r2SCAN+rVV10 predicts that the band of the O-H stretch of weakly hydrogen-bonded OH bonded to B (one mode per cell) at the reacting site before the step B-O-H* + Hf(NMe2)4 → B-O-Hf(NMe2)3* + HNMe2 (earlier: BCl3 binds at O-H and loses Cl as HCl, then H2O replaces the grafted group's Cl with OH, releasing HCl (twice)) on α-cristobalite SiO2(101) with 4.9 single silanols per nm² (1.6 nm² cell) (remark: such values missed their lab check in r2SCAN+rVV10) has a harmonic vibrational frequency of 3730 cm^-1 and a harmonic vibrational frequency upon H-to-D isotopic substitution of 2715 cm^-1.